Simulation summary

- ordered Mg0.75Cd0.25Te (No. 215): PET-MAD-S 1.6 (machine-learned potential) average volume per atom 34 Å3/atom
- Al3BN2P2 (No. 8): HSE03 computed lowest direct bandgap 1.001 eV, harmonic mean of the directional hole effective masses 0.385 m_e
- Ag2HgSiSeTe3 (Cm): GGA-PBEsol lattice parameter along the a axis 8.745 angstrom, b 8.754 angstrom, lattice parameter c 7.425 angstrom, mass density 6.484 g/cm³, average nearest-neighbour interatomic distance 2.524 angstrom, cell angle beta (conventional cell) 125.3 °
- Zr2Ge (No. 129): PET-MAD-S 1.6 (machine-learned potential) ΔHf -0.7 eV per atom